{"compound": "Hf2NbC3(10-12)", "space_group": "No. 164", "system": "top layer Hf2NbC3, then Hf2NbC3", "method": "r2SCAN", "E_surf [J m-2]": 1.69}
{"compound": "W17O47(100)", "space_group": "No. 10", "system": "top layer O, then W, O, O and WO2", "method": "r2SCAN", "E_surf [J m-2]": 0.86}